Computed values

Q: What does HSE06 on r2SCAN geometries give for an O atom (bonded to 3 Ga and 1 Zn; 2.80 Å from the defect) at an O vacancy holding one H (charge +1; as H on metal; the missing O was bonded to 2 Ga and 1 Zn; nearest metals Ga at 1.9 Å, Ga at 1.9 Å, Zn at 2.3 Å, Zn at 3.6 Å and Zn at 3.7 Å) in amorphous 1:4:1 indium-gallium-zinc oxide (remark: such values missed their lab check; a learned potential made the glass)?
A: The ¹⁷O QCC (C_Q) is -3.11 MHz.

Q: What does r2SCAN meta-GGA give for an O atom (bonded to 3 In at 2.02 to 2.14 Å) in amorphous InGaO_x (In/Ga = 3/1) (defect-free, quenched sample 5) (remark: such values missed their lab check; a learned potential made the glass)?
A: The ¹⁷O QCC (C_Q) is 4.71 MHz and the ηQ is 0.24.